## atomic O adsorbed on bare C54-TiSi2(001), coverage 0.64 per nm²
r²SCAN+rVV10 results
remark: the thin slab distorts; the surface is metastable, as it has a lower form
shortest O(adsorbate)-Ti(surface) bond length: 1.88 Å
shortest O(adsorbate)-Si(surface) bond length: 1.67 Å

## enol-Hacac adsorbed on clean TiN(100), coverage 0.86 per nm², intact
vdW-DF2 results
shortest O(adsorbate)-Ti(surface) bond length: 1.99 Å